DFT results

* monoclinic F4 Nb1 O1 Tl1 (C2), (100) slab, 9.3-Å-thick slab: r²SCAN conduction band minimum below the vacuum level 3.65 eV
* hexagonal C3 Co1 N3 Sr3 (P63/m), (0001) slab, 8.0-Å-thick slab: r²SCAN+rVV10 conduction band minimum below the vacuum level 1.75 eV
* tetragonal indium orthoarsenate (InAsO4) (I41/amd), (110) slab, 9.7-Å-thick slab: HSE conduction band minimum below the vacuum level 5.41 eV
* monoclinic Ge1 O8 Sc4 (C2/m), (100) slab, 10.1-Å-thick slab: GGA-PBEsol conduction band minimum below the vacuum level 4.50 eV
* Mg2RuH6 (Fm-3m), (111) surface, 11.4 Å film: SCAN conduction band minimum below the vacuum level 1.97 eV
* hexagonal N2 W1 Zn1 (P63/mmc), (11-20) slab, 5.8-Å-thick slab: HSE conduction band minimum below the vacuum level 3.37 eV
* cubic uranium dinitride (UN2) (Fm-3m), (111) slab, 15.1-Å-thick slab: HSE conduction band minimum below the vacuum level 4.40 eV
* monoclinic ordered Ga0.5Al0.5As0.25Sb0.75 (Cm), (010) slab, 6.4-Å-thick slab: GGA-PBEsol conduction band minimum below the vacuum level 4.70 eV
* cobaltic chloride (CoCl3), point defect Cl_Co^{0} in a sheet, cell size N_atoms = 32: GGA-PBEsol conduction band minimum below the vacuum level 6.26 eV
* HfSn2S6 (P-31m), sheet, 3 layers: HISS conduction band minimum below the vacuum level 5.59 eV
* monoclinic ordered PtS0.75Se1.25 (Cm), ultrathin sheet, number of layers: 2: r²SCAN+D3(BJ) (remark: doubtful) conduction band minimum below the vacuum level 4.29 eV
* orthorhombic ordered Sn0.5Si1.5GeC (Fmm2), (110) slab, 9.8-Å-thick slab: GGA-PBEsol conduction band minimum below the vacuum level 4.46 eV